crystal	space group	theory	result
monoclinic Zr4Ti2Ga3N3	C2/c, monoclinic	r2SCAN	electrons per atom (filled shells, Zr 4d) 2.8; band centre from the Fermi level (filled shells, Zr 4d) -2.94 eV; electrons per atom (filled shells, Ti 3d) 2.7; band centre from the Fermi level (filled shells, Ti 3d) -2.49 eV; electrons per atom (filled shells, Ga 4s) 1.2; band centre from the Fermi level (filled shells, Ga 4s) -6.45 eV
triclinic C14H14BrNO3	P-1, triclinic	r2SCAN+rVV10	electrons per atom (filled shells, C 2p) 2.7; band centre from the valence band top (filled shells, C 2p) -5.14 eV; electrons per atom (filled shells, H 1s) 0.7; band centre from the valence band top (filled shells, H 1s) -5.40 eV; electrons per atom (filled shells, O 2p) 4.5; band centre from the valence band top (filled shells, O 2p) -3.94 eV